compound; symmetry; theory; ⟨V_Bader⟩(Ba) [Å3]; ⟨V_Bader⟩(Ca) [Å3]; ⟨V_Bader⟩(Mo) [Å3]; ⟨V_Bader⟩(N) [Å3]
BaCa2MoN4; Pbca, #61; DFT (r2SCAN); 25.8; 13.1; 11.6; 18.7